DFT results

| Crystal | System | Method | Remark | p-type SBH (polarization into the interface) [eV] |
|---|---|---|---|---|
| Hf0.5Zr0.5O2(001) thin-film capacitor (polar Pca21 phase, VO2-terminated SrVO3(001) electrodes, short-circuited) | 8 cation planes thick, ordered alloy, cubic perovskite SrVO3 strained to fit the film, abrupt single-domain model, polarization counted from cubic fluorite | LDA on r²SCAN+rVV10 geometries | the same calculation in HSE06 missed its lab check; the electrode is strained by up to 6.8%; an electrode reconstructed; sensitive to spin | 1.44 |